compound, space group, system, method, remark, maximum zone-center phonon frequency (no LO-TO splitting) [1/cm]
BaMgB2O5, C2, -1% equibiaxial strain in (100), HSE12s, without LO-TO splitting, 1432
Y8Si5C, I-4, -, r2SCAN meta-GGA, without LO-TO splitting, 362
NaAu3ZrSe4, P-43m, -, WC, without LO-TO splitting, 266
CaLaS2, P4/mmm, -, DFT (PBEsol), without LO-TO splitting, 278
ScSnTe, P4/nmm, +0.5% biaxial strain in the (001) plane, DFT (PBEsol), without LO-TO splitting, 198
BaCaPbBi, Pmmm, -, DFT (PBEsol), without LO-TO splitting, 138
Hf2GaO, R3m, in the unit cell of Ti2GaO, DFT (PBEsol), without LO-TO splitting, 620
InGa4P2Sb3, I-4m2, -, r2SCAN meta-GGA, without LO-TO splitting, 323
Mg2Hg4Se5S, Cm, +0.75% equibiaxial strain in (100), SevenNet-l3i5 (machine-learned potential), without LO-TO splitting, 307
MgPbSe2, Pmn2_1, -, DFT (PBEsol), without LO-TO splitting, 278
Al2GeS, I-42d, -1% equibiaxial strain in (110), r2SCAN meta-GGA, without LO-TO splitting, 405
NaLa2TlTe4, P2/m, -, MACE-MPA-0 (machine-learned potential), without LO-TO splitting, 140
BaCuAl2, R-3m, -, PET-OMat-S (machine-learned potential), without LO-TO splitting, 320
Cd2ScBiO6, R3, -, PBE0+SOC, without LO-TO splitting, 676
Rh2ZnIn, P4/mmm, -2% equibiaxial strain in (110), r2SCAN meta-GGA, without LO-TO splitting, 234
Al2PNbO8, Cmmm, -, SevenNet-l3i5 (machine-learned potential), without LO-TO splitting, 885
PbGe4C, I-4m2, at 3 GPa, HSE06 hybrid DFT, without LO-TO splitting, 496
LiSnBr3, P2_1/m, -, r²SCAN+D3(BJ)-ATM, without LO-TO splitting, 345
Sr2Ag2AsPO8, Amm2, uniaxial [010] strain of +2%, DFT (PBEsol), without LO-TO splitting, 977
MgYCu2, P4/mmm, -, PET-OMat-S (machine-learned potential), without LO-TO splitting, 233
SnGeSi, P-3m1, -, HSE06 hybrid DFT, without LO-TO splitting, 433
RhAl3S6, R-3, -, DFT-LDA, without LO-TO splitting, 408
MgAg2SnTe4, I-4, -, r2SCAN meta-GGA, without LO-TO splitting, 246
SrAg5, F-43m, under 2 GPa, r2SCAN meta-GGA, without LO-TO splitting, 227
VS, Pnma, +1.5% shear strain between [001] and [100], PET-OMAD-S (machine-learned potential), without LO-TO splitting, 408
Mg4RhPd2Au, R-3m, uniaxial [0001] strain of -1%, PET-MAD-S 1.6 (machine-learned potential), without LO-TO splitting, 306
LuAl, Pm-3m, "uniaxial ε_[001] = +1.6%, ε⊥ = 0", HSE06 hybrid DFT, without LO-TO splitting, 227
In4AlP3Sb2, Imm2, at 8 GPa, SevenNet-0 (machine-learned potential), without LO-TO splitting, 445
HfZrNiS4, Cm, -1% equibiaxial strain in (001), DFT (PBEsol), without LO-TO splitting, 393
Ti4S5Se3, Pm, in the unit cell of Zr4S5Se3, rVV10, "doubtful: a control may not isolate what it is meant to, or may not be quite as described; without LO-TO splitting", 357
1T-HfTe2, -, under 1 GPa, r²SCAN+D3(BJ), without LO-TO splitting, 186
Cs3SO4F, P-43m, -, vdW-DF2, without LO-TO splitting, 931